| crystal | system | functional | remark | closest P-Cu separation at the solute atom [Å] | P solute charge from Bader analysis [e] | Voronoi cell volume of the P solute [Å³] |
|---|---|---|---|---|---|---|
| interfacial P in the Cu(111)/Al2O3(0001) coincidence interface (alpha polymorph of Al2O3, Al-terminated) | preferred site, area per solute 0.72 nm², surface cell ratio 13:4, relative rotation 13.9°, residual Al2O3 strain -4.2% / -4.2% | r²SCAN | an idealized interface, with no sites tried inside the Al2O3 | 2.16 | -0.58 | 11.4 |